{"compound": "CdHgS2", "space_group": "R-3m", "method": "HSE06", "calculated smallest direct gap [eV]": 1.715}
{"compound": "La3PuBr12", "space_group": "P-6", "method": "r2SCAN", "magnetic moment [μB per atom]": 0.31}
{"compound": "Nb2CuC", "space_group": "P63/mmc", "method": "HSE06", "density of states within about 0.4 eV of the Fermi level [states/eV per atom]": 0.509}
{"compound": "Ba2Au2SnAs", "space_group": "P-6m2", "system": "(11-20) surface, 9.2 Å film", "method": "r2SCAN", "density of states within about 0.2 eV of the Fermi level [states/eV per atom]": 0.603}
{"compound": "lanthanum tin selenide LaSnSe", "space_group": "No. 139", "system": "neutral Se-on-Sn antisite defect (Se_Sn), calculated in a cell of 30 atoms", "method": "MVS", "density of states within about 0.4 eV of the Fermi level [states/eV per atom]": 0.354}
{"compound": "magnesium cadmium zinc telluride MgCdZn4Te6", "space_group": "No. 25", "system": "neutral missing Te atom (V_Te) (site 5 of 6), calculated in a cell of 24 atoms", "method": "r2SCAN", "mean outward shift of the defect site's first shell of neighbours [Å]": -0.244, "largest shift of a host atom [Å]": 1.155}
{"compound": "beryllium copper gallium sulfide Be2CuGaS4", "space_group": "No. 121", "system": "Sn replacing Ga (Sn_Ga), 1-in-4 replacement", "method": "r2SCAN", "substitution energy [eV]": 2.58}
{"compound": "Mn2ZnC", "space_group": "P63/mmc", "system": "(10-10) surface, 9.7 Å film", "method": "HSE06", "density of states within about 0.2 eV of the Fermi level [states/eV per atom]": 0.260, "spin polarisation near the Fermi level [%]": -17.20, "largest spin moment on one atom [μB]": 3.659}
{"compound": "Si2C", "space_group": "No. 119", "system": "neutral missing Si atom (V_Si) (next to 4 C), calculated in a cell of 54 atoms", "method": "GFN1-xTB (tight binding)", "density of states within about 0.4 eV of the Fermi level [states/eV per atom]": 0.184}
{"compound": "Mn5Si3-type Y5Si3", "system": "Co replacing Si (Co_Si), 1-in-12 replacement", "method": "r2SCAN", "lattice constant a [Å]": 8.422, "lattice constant c [Å]": 6.400, "mean distance from the doped site to its 11 nearest neighbours [Å]": 3.149, "change in volume per atom [%]": -0.486}
{"compound": "cesium silver copper oxide Cs2AgCuO4", "space_group": "No. 38", "system": "(010)-oriented surface, film 7.8 angstroms in thickness", "method": "HSE06", "ionization energy [eV]": 4.79}
{"compound": "Zr-Cu-Bi compound Zr6CuBi2", "space_group": "No. 157", "system": "Sb replacing Bi (Sb_Bi), 1-in-6 replacement", "method": "PBEsol", "density of states within about 0.4 eV of the Fermi level [states/eV per atom]": 0.841}